Calculated properties

[DFT (PBEsol)] Heusler Co2TiSn (Fm-3m), (221) surface: surface energy = 2.08 J/m2
[r2SCAN meta-GGA] Al2 Mg1 O6 Si1 (P212121, No. 19): volume = 10.0 Å³/atom
[r²SCAN+rVV10] Ga1 Se2 Tl1 (C2/m, No. 12): magnetic moment = 0.00 μB/atom
[r²SCAN+U] Cl6 Cu2 Ni1 (C2/m, No. 12): bulk modulus = 17 GPa